crystal	space group	system	theory	result
Hf3Zr	Pmm2	Nb substituting for Zr, 25% Nb	r²SCAN+SOC	DOS within ~0.4 eV of E$_{F}$ 0.909 states/eV per atom
WTa$_{2}$Hf$_{3}$N$_{6}$	P$\bar{6}$	-	SevenNet-0 (machine-learned potential)	G$_{Hill}$ 61.44 GPa; Hill Young's modulus E$_{H}$ 170.5 GPa; elastic constant C$_{11}$ 291.6 GPa; elastic constant C$_{12}$ 195.1 GPa; elastic constant C$_{13}$ 225.2 GPa; elastic constant C$_{33}$ 479.6 GPa